1. orthorhombic NbVO4 [Cmmm, no. 65], +0.5% equibiaxial strain in (001): PET-OMat-S (machine-learned potential) ΔE vs. the undeformed cell 0.528 meV/atom, mean in-plane stress (negative in compression) 1.434 GPa
2. hexagonal ZrHf [P-6m2, no. 187], (0001)-plane biaxial strain: -4.5%, cell clamped out of plane: PET-OMAD-S (machine-learned potential) ΔE vs. the undeformed cell 61.72 meV/atom, mean in-plane stress (negative in compression) -10.84 GPa
3. orthorhombic MoW2O9 [Cmmm, no. 65], uniaxially strained by +1.5% along [001]: PBEsol ΔE vs. the undeformed cell 5.421 meV/atom, uniaxial normal stress (compression negative) 7.901 GPa
4. rock-salt LiCl [Fm-3m, no. 225], uniaxial strain ∥ [001]: +1.6%, transverse dimensions constant: PBE ΔE vs. the undeformed cell 0.668 meV/atom, uniaxial normal stress (compression negative) 0.759 GPa
5. cubic Zn2AgAu [Fm-3m, no. 225], +2.4% equibiaxial strain in (001): PBEsol (remark: doubtful) ΔE vs. the undeformed cell -0.918 meV/atom
6. orthorhombic MoWNb2 [Cmm2, no. 35], uniaxially strained by +1.6% along [100]: PET-MAD-S 1.6 (machine-learned potential) ΔE vs. the undeformed cell 2.571 meV/atom, uniaxial normal stress (compression negative) 3.034 GPa
7. monoclinic CuYSe2 [P2_1/c, no. 14], -1.5% equibiaxial strain in (100): PET-OMat-S+D3(BJ) (machine-learned potential) ΔE vs. the undeformed cell 4.002 meV/atom, mean in-plane stress (negative in compression) -2.151 GPa
8. rhombohedral PtMgO2 [R-3m, no. 166], uniaxially strained by +2% along [11-20]: SevenNet-0 (machine-learned potential) ΔE vs. the undeformed cell 0.560 meV/atom, uniaxial normal stress (compression negative) 0.700 GPa
9. rhombohedral YbBaPBr [R3m, no. 160], uniaxially strained by -1.2% along [0001]: PET-OMat-S (machine-learned potential) (remark: doubtful: it relaxed to a cell whose proportions differ from the given one's by over 8%) ΔE vs. the undeformed cell 0.310 meV/atom, uniaxial normal stress (compression negative) -0.312 GPa
10. monoclinic AlGaSb2 [Cm, no. 8], uniaxially strained by -1.5% along [010]: PBE ΔE vs. the undeformed cell 1.792 meV/atom, uniaxial normal stress (compression negative) -1.194 GPa
11. tetragonal Al8Co4Hf [I4/mmm, no. 139], +1.5% equibiaxial strain in (110): MACE-MPA-0 (machine-learned potential) ΔE vs. the undeformed cell 5.371 meV/atom, mean in-plane stress (negative in compression) 4.060 GPa
12. orthorhombic Al5Ta3 [Pmmm, no. 47], shear strain of +1.8% between the [010] and [100] directions: PET-OMAD-S (machine-learned potential) ΔE vs. the undeformed cell 1.830 meV/atom, shearing stress (τ) 2.033 GPa
13. Si2GeN4 [P21/m], +1% uniaxial strain along [010]: PET-OMAD-S+D3(BJ) (machine-learned potential) ΔE vs. the undeformed cell 1.457 meV/atom, uniaxial normal stress (compression negative) 4.230 GPa
14. trigonal Zn3MgS4 [P3m1, no. 156], +1.5% equibiaxial strain in (0001): PET-OMat-S (machine-learned potential) ΔE vs. the undeformed cell 3.645 meV/atom, mean in-plane stress (negative in compression) 1.842 GPa
15. HfTiAs2Br2, sheet, +1% biaxial strain in its plane: PET-MAD-S 1.6+D3(BJ) (machine-learned potential) ΔE vs. the undeformed cell 1.842 meV/atom, average in-plane stress (tensile positive) 0.732 N/m
16. monoclinic ZnMnSe2 [C2/m, no. 12], -1% equibiaxial strain in (001): PET-OMat-S (machine-learned potential) ΔE vs. the undeformed cell 1.533 meV/atom, mean in-plane stress (negative in compression) -1.247 GPa
17. anatase TiO2, uniaxially strained by +0.5% along [110]: Buckingham (force field) ΔE vs. the undeformed cell 0.136 meV/atom, uniaxial normal stress (compression negative) 0.786 GPa
18. rhombohedral CaSrO2 [R-3m, no. 166], uniaxially strained by -2.4% along [0001]: LDA ΔE vs. the undeformed cell 4.542 meV/atom, uniaxial normal stress (compression negative) -4.024 GPa
19. trigonal Zn2PCl [P3m1, no. 156], -0.75% equibiaxial strain in (0001): PBE+D3(BJ) ΔE vs. the undeformed cell 1.565 meV/atom, mean in-plane stress (negative in compression) -1.127 GPa
20. rhombohedral Al2PSb [R3m, no. 160], +1% equibiaxial strain in (0001): PET-OMat-S (machine-learned potential) ΔE vs. the undeformed cell 1.967 meV/atom, mean in-plane stress (negative in compression) 1.249 GPa
21. rhombohedral Al2YLaO6 [R32, no. 155], uniaxially strained by +1% along [0001]: r²SCAN ΔE vs. the undeformed cell 1.117 meV/atom, uniaxial normal stress (compression negative) 3.667 GPa
22. trigonal Si7C [P3m1, no. 156], uniaxially strained by -0.8% along [11-20]: Tersoff (force field) ΔE vs. the undeformed cell 0.432 meV/atom, uniaxial normal stress (compression negative) -0.995 GPa
23. orthorhombic SnWO4, (010)-plane biaxial strain: +2.4%, cell clamped out of plane: CHGNet 0.3.0 (machine-learned potential) ΔE vs. the undeformed cell 7.551 meV/atom, mean in-plane stress (negative in compression) 3.022 GPa
24. orthorhombic Mo2Ti [Fmmm, no. 69], +1% equibiaxial strain in (010): EAM (force field) ΔE vs. the undeformed cell 3.612 meV/atom, mean in-plane stress (negative in compression) 3.506 GPa
25. hexagonal MoWS4 [P-6m2, no. 187], uniaxially strained by +1% along [0001]: PET-OMAD-S+D3(BJ) (machine-learned potential) ΔE vs. the undeformed cell 0.468 meV/atom, uniaxial normal stress (compression negative) 0.896 GPa
26. chalcopyrite GaCuSe2, +3% equibiaxial strain in (001): PBE ΔE vs. the undeformed cell 9.230 meV/atom, mean in-plane stress (negative in compression) 2.123 GPa
27. PtPdSi2 [Pmn21], -3% biaxial strain in the (001) plane, other dimensions held: PET-OMat-S (machine-learned potential) ΔE vs. the undeformed cell 32.91 meV/atom, mean in-plane stress (negative in compression) -12.43 GPa
28. cubic Si5Ge3 [P-43m, no. 215], -3% equibiaxial strain in (110): Tersoff (force field) ΔE vs. the undeformed cell 24.24 meV/atom, mean in-plane stress (negative in compression) -6.386 GPa
29. orthorhombic ZrSrSi2 [Amm2, no. 38], +1% equibiaxial strain in (001): PBE (remark: doubtful: it includes the strain energy of another functional's geometry) ΔE vs. the undeformed cell -0.979 meV/atom
30. Hf3Ti2Ga3 [P63/mcm], -1.2% biaxial strain in the (0001) plane: PET-OMAD-S (machine-learned potential) ΔE vs. the undeformed cell 4.369 meV/atom, mean in-plane stress (negative in compression) -3.393 GPa
31. tetragonal Ni6Ca2P5 [I4/mmm, no. 139], uniaxially strained by -3% along [001]: MACE-MPA-0 (machine-learned potential) ΔE vs. the undeformed cell 6.006 meV/atom, uniaxial normal stress (compression negative) -4.686 GPa
32. orthorhombic Nb2Ti3N5 [Immm, no. 71], +2% equibiaxial strain in (001): r²SCAN (remark: doubtful) ΔE vs. the undeformed cell 12.67 meV/atom